First-principles data

Task: estimate the r2SCAN result for AgZnSH [R-3m].
Answer: formation enthalpy -0.18 eV atom⁻¹

Task: estimate the r2SCAN result for In3Ga3AlSb7 [R3m].
Answer: formation enthalpy -0.22 eV atom⁻¹

Q: What does HSE06 give for Ca3YPt4Cd2 [C2]?
A: The formation enthalpy is -0.94 eV atom⁻¹.

Q: What does RPA@r²SCAN give for Sn2SiC3 [Imm2]?
A: The formation enthalpy is 0.35 eV atom⁻¹.

Q: What does r²SCAN+SOC give for CaAlSi [I4_1md]?
A: The formation enthalpy is -0.43 eV atom⁻¹.

Q: What does PBEsol+D3 give for SrCd2Ga2 [I4/mmm] (remark: doubtful: it includes the strain energy of another functional's geometry)?
A: The formation enthalpy is -0.40 eV atom⁻¹.

Task: estimate the PBEsol result for CaCu2Au3 [P6/mmm].
Answer: formation enthalpy -0.32 eV atom⁻¹

Q: What does optB88-vdW give for TiWO5 [Amm2] (remark: doubtful: it includes the strain energy of another functional's geometry)?
A: The formation enthalpy is -2.45 eV atom⁻¹.